Computed values

Calculations on Ba13Sn8Si6As22 (space group I-42m) with r2SCAN+rVV10 yield a mean Bader charge (Ba) of 1.37 e, a mean Bader charge (Sn) of 0.33 e, a mean Bader charge (Si) of 1.21 e and a mean Bader charge (As) of -1.26 e.

With r2SCAN, we obtain for Ba2Mg4GaSn3 (space group P-4m2) a formation energy of -0.5 eV/atom.

Calculations on NbVAs (space group Pnma) with r2SCAN yield an elastic constant (C44) of 116 GPa, an elastic constant (C55) of 82.6 GPa and an elastic constant (C66) of 132 GPa.

With r2SCAN, we obtain for Ga2 Ho3 (space group I4/mcm) a nearest neighbours (Ga–Ga) of 2.76 Å and a nearest neighbours (Ho–Ga) of 2.88 Å.